Relaxed structures from a DFT study of Si on Sb's site at the Ga core of the 90° Shockley partial in GaSb (F-43m)

They can include metastable forms and reference structures, such as a clean host or a free molecule. Learned potentials proposed many of the starting structures, and made any amorphous part.

The defect in the dipole's cell (Ga288Sb287Si, charge +1), relaxed in r2SCAN:
576
Lattice="21.2393 -21.3152 0.0118 23.7565 21.3152 -0.032 0 0 17.3492" pbc="T T T"
Sb 22.125 -18.207 0.022
Ga 24.599 -17.306 0.024
Sb 24.487 -14.65 0.014
Sb 16.973 -14.641 0.014
Ga 19.483 -13.752 0.017
Ga 26.952 -13.716 0.008
Sb 11.88 -11.103 0.024
Sb 19.444 -11.089 0.009
Sb 26.92 -11.075 0
Ga 21.953 -10.208 0.006
Sb 21.985 -7.548 0.001
Ga 24.492 -6.656 -0.003
Ga 31.92 -6.703 0.012
Ga 9.317 -6.618 0.022
Sb 31.968 -4.053 0.011
Sb 24.611 -3.995 -0.007
Sb 9.238 -3.945 0.029
Ga 4.152 -3.105 0.027
Ga 1.24 0.451 0.046
Ga 15.592 0.937 0.014
Sb 8.264 3.121 0
Sb 22.842 3.106 -0.014
Sb 38.351 3.059 0.007
Ga 25.37 4.013 -0.011
Ga 40.847 4.015 -0.005
Sb 18.032 6.631 -0.011
Sb 33.094 6.6 0.023
Sb 25.494 6.669 -0.007
Ga 20.515 7.535 -0.013
Ga 28.018 7.549 0
Ga 35.626 7.516 -0.003
Sb 20.559 10.188 -0.004
Sb 28.063 10.214 -0.002
Ga 15.61 11.046 0.019
Ga 23.047 11.095 -0.01
Ga 30.583 11.1 0.015
Sb 23.02 13.754 -0.01
Sb 30.565 13.774 0.001
Ga 18.056 14.571 -0.018
Ga 25.512 14.65 -0.01
Sb 25.413 17.309 -0.013
Ga 20.405 18.18 -0.014
Sb 3.79 -0.448 0.122
Ga 8.722 0.466 0.121
Ga 33.071 3.907 0.068
Sb 15.585 13.681 0.063
Ga 34.469 -3.263 0.186
Sb 34.989 -0.684 0.694
Ga 11.966 0.74 1.848
Sb 37.627 -0.66 1.92
Sb 13.213 -3.896 2.033
Ga 14.391 4.039 1.987
Sb 30.625 -11.087 2.144
Ga 13.165 -6.585 2.109
Ga 15.821 -3.077 2.112
Sb 31.105 -0.5 2.116
Sb 23.729 -0.446 2.139
Ga 18.82 0.467 2.15
Ga 26.279 0.462 2.084
Ga 42.518 0.47 2.144
Sb 19.083 3.114 2.115
Sb 26.628 3.107 2.143
Sb 11.838 3.329 2.08
Ga 21.6 3.995 2.141
Ga 7.029 4.065 2.144
Sb 14.339 6.681 2.144
Ga 9.409 7.604 2.099
Sb 18.39 -18.195 2.183
Ga 20.88 -17.294 2.189
Sb 20.752 -14.642 2.181
Sb 28.187 -14.614 2.161
Ga 15.656 -13.801 2.184
Ga 23.244 -13.755 2.179
Sb 15.65 -11.112 2.175
Sb 23.201 -11.101 2.171
Ga 33.129 -10.288 2.154
Ga 10.618 -10.179 2.198
Ga 18.175 -10.215 2.181
Ga 25.69 -10.202 2.171
Sb 33.116 -7.663 2.161
Sb 25.716 -7.551 2.164
Sb 10.627 -7.481 2.189
Sb 18.214 -7.541 2.183
Ga 20.742 -6.663 2.171
Ga 28.209 -6.67 2.157
Sb 5.463 -3.967 2.203
Sb 20.867 -3.999 2.173
Sb 28.303 -4.015 2.156
Ga 38.007 -3.275 2.167
Ga 30.799 -3.157 2.182
Ga 23.395 -3.095 2.159
Ga 7.971 -3.019 2.234
Sb 16.261 -0.425 2.163
Sb 4.599 3.102 2.183
Ga 36.934 3.854 2.169
Ga 29.201 3.965 2.156
Sb 21.745 6.65 2.154
Sb 29.289 6.639 2.159
Sb 36.883 6.564 2.159
Ga 16.823 7.537 2.151
Ga 31.835 7.497 2.206
Ga 24.247 7.557 2.158
Sb 16.845 10.173 2.18
Sb 24.297 10.217 2.161
Sb 31.863 10.193 2.181
Ga 19.321 11.074 2.163
Ga 26.804 11.113 2.163
Sb 19.288 13.722 2.165
Sb 26.788 13.777 2.162
Ga 21.761 14.628 2.159
Ga 29.297 14.681 2.171
Sb 21.654 17.282 2.151
Ga 24.123 18.19 2.152
Sb 23.782 20.85 2.167
Ga 35.59 -6.818 2.272
Ga 5.111 0.463 2.265
Sb 34.286 3.007 2.29
Sb 35.563 -4.188 2.374
Sb 7.723 -0.349 2.436
Ga 33.55 0.441 2.609
Sb 12.649 -0.447 4.1
Sb 41.234 -0.468 4.25
Ga 29.873 0.446 4.236
Ga 38.658 0.448 4.203
Sb 16.97 -14.655 4.347
Sb 24.481 -14.655 4.349
Ga 19.481 -13.765 4.347
Ga 26.956 -13.762 4.345
Sb 19.447 -11.103 4.342
Sb 26.906 -11.118 4.336
Ga 14.393 -10.173 4.336
Ga 21.955 -10.218 4.339
Ga 29.385 -10.246 4.319
Sb 21.99 -7.559 4.332
Sb 29.381 -7.616 4.325
Sb 14.41 -7.478 4.314
Ga 31.883 -6.851 4.329
Ga 24.492 -6.659 4.33
Ga 16.951 -6.607 4.34
Sb 31.884 -4.234 4.326
Sb 24.61 -4.003 4.322
Sb 17.034 -3.926 4.34
Ga 12.031 -3.063 4.26
Ga 19.612 -3.086 4.328
Ga 27.114 -3.106 4.32
Sb 27.384 -0.453 4.292
Ga 1.259 0.458 4.334
Ga 22.502 0.458 4.321
Sb 15.418 3.143 4.26
Sb 22.836 3.105 4.306
Sb 38.32 3.092 4.321
Ga 17.925 3.982 4.316
Ga 25.371 4.003 4.307
Ga 40.844 4.001 4.312
Ga 10.633 4.186 4.307
Sb 18.023 6.636 4.325
Sb 25.502 6.667 4.319
Sb 10.638 6.794 4.276
Ga 20.513 7.529 4.323
Ga 35.627 7.499 4.338
Ga 13.138 7.579 4.311
Ga 28.028 7.555 4.322
Sb 13.125 10.206 4.326
Sb 20.556 10.181 4.327
Sb 28.079 10.228 4.326
Ga 23.042 11.09 4.33
Ga 30.603 11.131 4.34
Sb 23.011 13.746 4.328
Sb 30.61 13.82 4.334
Ga 18.056 14.591 4.343
Ga 25.501 14.639 4.327
Sb 25.39 17.295 4.322
Ga 20.413 18.196 4.315
Sb 22.13 -18.205 4.356
Ga 24.603 -17.303 4.363
Sb 11.879 -11.116 4.359
Ga 9.376 -6.527 4.369
Sb 39.221 -4.076 4.36
Sb 9.38 -3.817 4.377
Ga 4.118 -3.117 4.359
Sb 3.774 -0.456 4.362
Sb 19.934 -0.436 4.367
Ga 15.148 0.505 4.373
Sb 30.43 3.061 4.352
Sb 8.197 3.235 4.35
Sb 33.088 6.589 4.406
Ga 15.621 11.028 4.357
Sb 15.605 13.654 4.402
Ga 34.293 -3.291 4.539
Ga 33.054 3.893 4.465
Ga 8.79 0.674 4.741
Sb 33.805 -0.697 5.064
Ga 11.032 0.673 5.832
Sb 31.153 -0.672 6.255
Sb 37.673 -0.507 6.436
Ga 42.5 0.453 6.424
Sb 11.812 3.165 6.404
Sb 18.363 -18.208 6.518
Ga 20.86 -17.31 6.524
Sb 20.74 -14.654 6.521
Sb 28.182 -14.607 6.532
Ga 23.234 -13.769 6.52
Ga 15.704 -13.75 6.515
Sb 15.674 -11.079 6.5
Sb 23.19 -11.113 6.511
Sb 30.625 -11.081 6.493
Ga 33.123 -10.261 6.509
Ga 10.618 -10.183 6.528
Ga 18.194 -10.197 6.504
Ga 25.679 -10.22 6.503
Sb 25.698 -7.571 6.501
Sb 33.113 -7.633 6.522
Sb 10.628 -7.486 6.533
Sb 18.227 -7.531 6.491
Ga 20.752 -6.657 6.495
Ga 28.19 -6.707 6.496
Ga 13.164 -6.577 6.506
Sb 28.255 -4.065 6.495
Sb 5.422 -4.01 6.521
Sb 20.873 -3.999 6.482
Sb 13.212 -3.885 6.508
Ga 30.746 -3.273 6.474
Ga 37.967 -3.173 6.509
Ga 7.91 -3.055 6.532
Ga 23.4 -3.098 6.486
Ga 15.802 -3.011 6.54
Sb 23.729 -0.449 6.479
Ga 26.243 0.479 6.472
Sb 4.589 3.114 6.526
Sb 19.116 3.092 6.492
Sb 26.601 3.121 6.487
Ga 14.295 4.029 6.467
Ga 21.628 3.988 6.484
Ga 29.156 4.002 6.487
Ga 37.041 3.983 6.529
Ga 7.029 4.074 6.545
Sb 21.747 6.648 6.491
Sb 14.326 6.67 6.481
Sb 29.272 6.665 6.501
Sb 36.95 6.652 6.505
Ga 16.818 7.526 6.5
Ga 24.252 7.544 6.49
Ga 31.811 7.537 6.541
Ga 9.411 7.606 6.467
Sb 16.842 10.167 6.526
Sb 24.295 10.204 6.495
Sb 31.854 10.217 6.518
Ga 19.325 11.057 6.498
Ga 26.801 11.091 6.497
Sb 19.3 13.702 6.497
Sb 26.771 13.753 6.495
Ga 21.764 14.641 6.495
Ga 29.275 14.645 6.498
Sb 21.66 17.299 6.49
Ga 24.131 18.204 6.492
Sb 23.811 20.867 6.471
Ga 35.599 -6.806 6.575
Sb 35.57 -4.175 6.645
Sb 7.326 -0.438 6.644
Ga 4.848 0.454 6.58
Ga 18.668 0.455 6.552
Sb 34.519 3.058 6.635
Sb 16.061 -0.348 6.702
Ga 35.243 0.487 6.944
Sb 11.04 -0.421 8.289
Ga 30.134 0.45 8.533
Sb 14.445 -7.524 8.65
Ga 11.703 -3.018 8.574
Sb 20.013 -0.463 8.638
Sb 27.547 -0.454 8.573
Sb 41.398 -0.468 8.635
Ga 38.912 0.432 8.557
Ga 22.525 0.46 8.634
Sb 30.463 3.092 8.629
Ga 10.676 4.104 8.589
Sb 10.642 6.728 8.619
Ga 13.128 7.564 8.649
Sb 22.119 -18.209 8.697
Ga 24.591 -17.307 8.701
Sb 24.484 -14.651 8.691
Sb 16.974 -14.642 8.69
Ga 19.483 -13.752 8.69
Ga 26.948 -13.716 8.688
Sb 11.879 -11.104 8.7
Sb 19.444 -11.089 8.68
Sb 26.919 -11.075 8.677
Ga 14.403 -10.203 8.674
Ga 21.953 -10.208 8.678
Ga 29.406 -10.193 8.66
Sb 29.425 -7.552 8.668
Sb 21.985 -7.548 8.67
Ga 24.492 -6.655 8.668
Ga 31.923 -6.708 8.685
Ga 9.298 -6.632 8.7
Ga 16.982 -6.65 8.666
Sb 31.97 -4.056 8.685
Sb 39.212 -4.103 8.654
Sb 9.207 -3.967 8.708
Sb 17.104 -3.987 8.652
Sb 24.609 -3.994 8.66
Ga 4.145 -3.106 8.704
Ga 19.656 -3.109 8.658
Ga 27.12 -3.094 8.657
Ga 1.23 0.449 8.723
Sb 8.265 3.111 8.678
Sb 22.848 3.105 8.657
Sb 38.352 3.058 8.682
Sb 15.514 3.243 8.67
Ga 33.068 3.907 8.741
Ga 25.373 4.012 8.66
Ga 40.848 4.013 8.67
Ga 17.994 4.061 8.662
Sb 33.093 6.6 8.698
Sb 18.063 6.691 8.671
Sb 25.492 6.667 8.666
Ga 28.016 7.545 8.673
Ga 35.625 7.515 8.671
Ga 20.548 7.565 8.664
Sb 13.125 10.188 8.655
Sb 20.573 10.211 8.672
Sb 28.058 10.208 8.673
Ga 15.611 11.046 8.695
Ga 23.059 11.107 8.665
Ga 30.576 11.09 8.69
Sb 15.586 13.682 8.738
Sb 23.023 13.762 8.665
Sb 30.551 13.76 8.676
Ga 18.057 14.572 8.657
Ga 25.514 14.653 8.666
Sb 25.408 17.31 8.663
Ga 20.408 18.181 8.661
Sb 3.771 -0.451 8.797
Ga 8.571 0.434 8.795
Ga 34.47 -3.264 8.86
Ga 14.935 0.687 8.981
Sb 34.99 -0.684 9.369
Ga 12.665 0.677 10.038
Sb 37.629 -0.66 10.594
Sb 13.23 -3.861 10.69
Ga 26.291 0.464 10.748
Sb 11.881 3.167 10.715
Sb 28.187 -14.62 10.838
Sb 23.199 -11.099 10.845
Sb 30.624 -11.087 10.82
Ga 33.128 -10.289 10.836
Ga 25.688 -10.2 10.846
Sb 33.116 -7.663 10.838
Sb 18.216 -7.543 10.848
Sb 25.713 -7.548 10.838
Ga 20.744 -6.665 10.841
Ga 28.206 -6.664 10.833
Ga 13.172 -6.554 10.777
Sb 20.871 -4.003 10.836
Sb 28.3 -4.01 10.829
Ga 38.008 -3.275 10.842
Ga 23.398 -3.095 10.828
Ga 15.858 -3.045 10.799
Sb 31.1 -0.499 10.788
Sb 16.427 -0.431 10.848
Sb 23.748 -0.447 10.791
Ga 18.917 0.454 10.835
Ga 42.524 0.47 10.827
Sb 19.148 3.106 10.83
Sb 26.628 3.11 10.819
Ga 36.933 3.854 10.843
Ga 21.644 4.004 10.831
Ga 29.201 3.968 10.831
Ga 7.029 4.056 10.815
Ga 14.291 4.158 10.816
Sb 29.29 6.642 10.834
Sb 36.883 6.563 10.833
Sb 21.759 6.658 10.834
Sb 14.353 6.764 10.839
Ga 9.408 7.604 10.777
Ga 16.85 7.563 10.845
Ga 24.257 7.562 10.836
Sb 24.301 10.221 10.837
Ga 19.331 11.088 10.841
Ga 26.806 11.113 10.84
Sb 19.293 13.733 10.842
Sb 26.786 13.776 10.838
Ga 21.766 14.635 10.836
Ga 29.293 14.677 10.848
Sb 21.658 17.288 10.829
Ga 24.126 18.194 10.831
Sb 18.39 -18.196 10.861
Ga 20.878 -17.294 10.866
Sb 20.751 -14.641 10.857
Ga 15.656 -13.802 10.859
Ga 23.242 -13.754 10.855
Sb 15.651 -11.113 10.85
Ga 10.621 -10.17 10.872
Ga 18.176 -10.216 10.851
Sb 10.635 -7.471 10.86
Ga 35.59 -6.817 10.947
Sb 5.455 -3.973 10.88
Ga 30.798 -3.157 10.854
Ga 7.959 -3.028 10.92
Sb 4.595 3.101 10.859
Ga 31.837 7.501 10.88
Sb 16.856 10.194 10.859
Sb 31.865 10.196 10.856
Sb 23.792 20.853 10.856
Sb 35.563 -4.187 11.049
Ga 5.076 0.459 10.952
Sb 34.284 3.007 10.964
Sb 7.663 -0.367 11.128
Ga 33.546 0.442 11.281
Sb 12.703 -0.37 12.566
Ga 12.082 -2.966 12.911
Sb 41.233 -0.467 12.927
Ga 29.87 0.447 12.91
Ga 38.657 0.448 12.878
Ga 10.68 4.134 12.908
Sb 10.653 6.756 12.927
Sb 22.131 -18.205 13.035
Ga 24.604 -17.304 13.037
Sb 16.969 -14.655 13.022
Sb 24.481 -14.655 13.025
Ga 19.48 -13.763 13.022
Ga 26.956 -13.763 13.018
Sb 11.881 -11.112 13.032
Sb 19.446 -11.102 13.016
Sb 26.905 -11.118 13.01
Ga 14.392 -10.166 13.008
Ga 21.954 -10.217 13.014
Ga 29.384 -10.243 12.993
Sb 21.988 -7.557 13.007
Sb 29.379 -7.613 13
Sb 14.413 -7.47 12.981
Ga 31.882 -6.849 13.004
Ga 24.49 -6.656 13.005
Ga 16.962 -6.623 13.013
Ga 9.39 -6.506 13.037
Sb 31.881 -4.233 13
Sb 39.221 -4.075 13.037
Sb 17.061 -3.952 13.006
Sb 24.609 -4 12.996
Sb 9.42 -3.793 13.041
Ga 4.122 -3.117 13.039
Ga 19.637 -3.097 13.003
Ga 27.112 -3.102 12.995
Sb 20.057 -0.457 13.02
Sb 27.379 -0.449 12.968
Ga 1.27 0.46 13.03
Ga 15.193 0.474 12.978
Ga 22.585 0.459 12.997
Sb 15.432 3.132 12.977
Sb 22.855 3.111 13.003
Sb 30.43 3.063 13.027
Sb 38.319 3.092 12.997
Sb 8.219 3.231 13.017
Ga 17.927 3.984 12.994
Ga 25.384 4.01 12.993
Ga 40.843 4.001 12.988
Sb 18.032 6.639 13.012
Sb 25.51 6.673 12.998
Ga 20.519 7.533 13.001
Ga 35.627 7.501 13.013
Ga 13.135 7.592 13.015
Ga 28.035 7.561 12.999
Sb 13.122 10.215 13.016
Sb 20.56 10.184 13.003
Sb 28.086 10.234 13.002
Ga 15.62 11.031 13.037
Ga 23.045 11.093 13.006
Ga 30.609 11.141 13.014
Sb 23.014 13.749 13.005
Sb 30.622 13.83 13.007
Ga 18.056 14.593 13.02
Ga 25.504 14.641 13.005
Sb 25.393 17.298 13.001
Ga 20.413 18.197 12.992
Sb 3.789 -0.455 13.072
Ga 33.053 3.894 13.14
Sb 33.088 6.591 13.081
Sb 15.605 13.657 13.078
Ga 34.291 -3.29 13.213
Ga 8.788 0.663 13.391
Sb 33.8 -0.696 13.738
Ga 11.104 0.756 14.332
Sb 31.149 -0.671 14.931
Ga 30.743 -3.272 15.149
Sb 37.668 -0.508 15.11
Ga 42.497 0.454 15.103
Sb 11.858 3.204 15.057
Ga 9.422 7.591 15.115
Sb 18.363 -18.207 15.194
Ga 20.86 -17.308 15.2
Sb 20.739 -14.652 15.196
Sb 28.189 -14.607 15.202
Ga 23.234 -13.767 15.194
Ga 15.703 -13.748 15.189
Sb 15.673 -11.076 15.172
Sb 23.189 -11.111 15.187
Sb 30.629 -11.091 15.159
Ga 33.12 -10.254 15.193
Ga 10.623 -10.175 15.201
Ga 18.195 -10.202 15.182
Ga 25.678 -10.218 15.177
Sb 25.696 -7.569 15.175
Sb 33.111 -7.628 15.2
Sb 10.639 -7.475 15.201
Sb 18.23 -7.538 15.17
Ga 20.755 -6.661 15.175
Ga 28.189 -6.706 15.171
Ga 13.172 -6.558 15.171
Sb 28.252 -4.064 15.171
Sb 5.44 -4.002 15.195
Sb 20.882 -4.003 15.165
Sb 13.222 -3.86 15.166
Ga 37.965 -3.173 15.184
Ga 7.941 -3.061 15.194
Ga 15.831 -3.068 15.211
Ga 23.409 -3.097 15.167
Sb 23.749 -0.45 15.179
Sb 16.252 -0.414 15.213
Ga 18.82 0.467 15.169
Ga 26.258 0.481 15.162
Sb 4.601 3.116 15.199
Sb 19.094 3.113 15.19
Sb 26.609 3.124 15.171
Ga 21.613 3.994 15.171
Ga 29.163 4.005 15.167
Ga 37.04 3.984 15.203
Ga 7.04 4.075 15.2
Sb 14.333 6.627 15.156
Sb 21.751 6.65 15.169
Sb 29.276 6.669 15.178
Sb 36.949 6.652 15.179
Ga 16.807 7.525 15.182
Ga 24.255 7.548 15.167
Ga 31.814 7.542 15.217
Sb 16.842 10.164 15.201
Sb 24.298 10.207 15.171
Sb 31.859 10.224 15.192
Ga 19.323 11.055 15.173
Ga 26.805 11.097 15.172
Sb 19.3 13.7 15.173
Sb 26.78 13.759 15.171
Ga 21.763 14.64 15.171
Ga 29.286 14.653 15.171
Sb 21.66 17.298 15.166
Ga 24.131 18.204 15.169
Sb 23.807 20.866 15.154
Ga 35.597 -6.804 15.251
Sb 35.568 -4.174 15.32
Ga 4.909 0.461 15.279
Sb 34.518 3.059 15.309
Ga 14.385 3.964 15.253
Sb 7.413 -0.437 15.354
Ga 35.239 0.487 15.618
Sb 11.315 -0.36 16.917
Ga 30.137 0.45 17.214
Ga 38.905 0.433 17.229
Ga 10.658 4.127 17.214
Ga 14.403 -10.202 17.347
Ga 29.409 -10.201 17.327
Sb 29.426 -7.558 17.34
Sb 14.442 -7.522 17.319
Ga 16.983 -6.662 17.346
Sb 39.21 -4.104 17.328
Sb 17.115 -3.998 17.338
Ga 19.666 -3.107 17.339
Ga 27.121 -3.095 17.337
Ga 11.749 -3.007 17.268
Sb 20.007 -0.461 17.336
Sb 27.55 -0.455 17.262
Sb 41.389 -0.47 17.307
Ga 22.524 0.46 17.328
Sb 30.468 3.091 17.307
Si 15.452 3.3 17.31
Ga 17.775 3.981 17.322
Sb 10.65 6.747 17.282
Ga 13.147 7.555 17.313
Sb 13.128 10.18 17.33
